cinnabar-type CdTe in P3121 by vdW-DF-cx => computed highest occupied to lowest unoccupied eigenvalue gap 0.101 eV